DFT results

r2SCAN+rVV10 predicts that the reaction Si-N + NH3 → Si-NH2 + H-N of one molecule with one Si-N bond in amorphous Si₂N₂O network (at one 1.69 Å bond picked as typical, with the attacked Si bonded to 1 O and 3 N, and the leaving N to 3 Si at angles of 90° and 156° to the bond) (remark: a learned potential made the glass; rough, as the saddle's unstable mode wasn't resolved; the attacked bond doesn't fully break; a higher saddle may lie on the way) has a ZPE correction to the barrier measured from the separated reactants (free gas and empty glass) of 0.05 eV.